Within PBE+D3, a (11-20) slab of ordered Mg0.5Zn0.5Te (P3m1) (4.4 Å thick film) is found to have a specific surface energy of 0.40 J/m2.
Within DFT-PBE, the (001) surface of rock-salt ScS (Fm-3m) (7.7 Å film) (remark: doubtful: it includes the strain energy of another functional's geometry) is found to have a specific surface energy of 0.40 J/m2.
A (010) slab of Te2GeO6 (P21/c) (10.3 Å thick film) was studied in SevenNet-0 (machine-learned potential), where its specific surface energy equals 0.64 J/m2.
Within WC, a (11-20) slab of CrPtTe2 (P-3m1) (8.3 Å thick film) (remark: doubtful: it includes the strain energy of another functional's geometry) is found to have a specific surface energy of 0.59 J/m2.
The (11-20) surface of SnGeSeTe (R3m) (4.2 Å film) was studied in DFT-PBEsol, where its specific surface energy equals 0.27 J/m2.
The (110) surface of RhTaO4 (I41md) (7.1 Å film) was studied in DFT (LDA) (remark: doubtful: it includes the strain energy of another functional's geometry), where its specific surface energy equals 1.81 J/m2.
Within DFT-PBEsol, the (11-20) surface of RuRh (R-3m) (6.7 Å film) is found to have a specific surface energy of 3.12 J/m2.
Within PET-OMAD-S (machine-learned potential), a (100) slab of V3B2 (P4/mbm) (8.6 Å thick film) is found to have a specific surface energy of 3.95 J/m2.
The (010) surface of ZrS2 (P21/c) (9.5 Å film) was studied in MACE-MPA-0 (machine-learned potential), where its specific surface energy equals 0.82 J/m2.
Within SevenNet-0+D3(BJ) (machine-learned potential), a (11-20) slab of ordered Ga0.5Al0.5Sb (P3m1) (6.5 Å thick film) is found to have a specific surface energy of 0.55 J/m2.
A (11-20) slab of NiFe (R-3m) (7.6 Å thick film) was studied in DFT-r2SCAN (remark: doubtful: it includes the strain energy of another functional's geometry), where its specific surface energy equals 2.28 J/m2.
Within r²SCAN+rVV10, a (110) slab of L10 PdNi (P4/mmm) (7.5 Å thick film) (remark: doubtful: it includes the strain energy of another functional's geometry) is found to have a specific surface energy of 2.25 J/m2.
A (100) slab of Si2CGe (Pmn21) (8.6 Å thick film) was studied in DFT-r2SCAN (remark: doubtful: it includes the strain energy of another functional's geometry), where its specific surface energy equals 1.19 J/m2.
A (100) slab of IrPtGeSi (Pmn21) (7.2 Å thick film) was studied in DFT-PBEsol, where its specific surface energy equals 1.93 J/m2.
Within PET-OMAD-S (machine-learned potential), a (100) slab of In2GaP3 (Imm2) (8.0 Å thick film) is found to have a specific surface energy of 0.72 J/m2.
Within revPBE, a (10-10) slab of w-BN (P63mc) (6.6 Å thick film) (remark: doubtful: it includes the strain energy of another functional's geometry) is found to have a specific surface energy of -0.92 J/m2.